Calculations on a P atom (bonded to 3 H, and to Si of the surface) of intact adsorbed PH3 on bare Si0.5Ge0.5(100) in the p(2×2) buckled-dimer reconstruction (coverage 0.82 per nm²) with PBEsol ΔSCF on r2SCAN+rVV10 geometries (remark: not checked against measurements; one random arrangement of the alloy) yield a ΔBE(P 2p3/2) vs. gas-phase PH3 (reference P bonded to 3 H) of -0.47 eV.
Calculations on a P atom (in Cl2P; bonded to 2 Cl, and to O of the surface) of reacted PCl3 (split into Cl2P (on Hf and O) and Cl (on Hf)) on bare monoclinic-phase HfO2 (-111) substrate (coverage 0.76 per nm²) with PBEsol ΔSCF on r2SCAN+rVV10 geometries (remark: not checked against measurements; other products may be lower) yield a ΔBE(P 2p3/2) vs. gas-phase PCl3 (reference P bonded to 3 Cl) of -1.36 eV.